cobalt interstitial in amorphous GeSe2, charge 0, mean over cells' lowest sites by r2SCAN (remark: this method missed its lab check; a learned potential made the glass; the guest binds to a flaw of the glass in some cells) -> minimum interatomic distance to Co 2.33 Å
cobalt interstitial in amorphous HfSiO4, charge -1, mean over cells' lowest sites by r2SCAN (remark: this method missed its lab check; a learned potential made the glass) -> minimum interatomic distance to Co 1.95 Å
interstitial Co impurity in hydrogenated silicon carbonitride dielectric (amorphous SiCN:H, [H] = 39 at.%), charge +1, mean over cells' lowest sites by r2SCAN (remark: this method missed its lab check; the glass is a bond-switching model) -> minimum interatomic distance to Co 1.81 Å
Ru (P63/mmc), Co on Ru's site at the prismatic ⟨a⟩ edge dislocation, Burgers vector 1/3⟨11-20⟩, line along [0001], glide plane (1-100), one defect per 8.5 Å of line by PBEsol -> Co nearest-neighbour distance at the dislocation core 2.47 Å, Löwdin Q(Co), core site 0.37 e, lowest-energy site to core center distance 2.2 Å, excess Voronoi volume of its most stable site in the clean dislocation core -3.3 %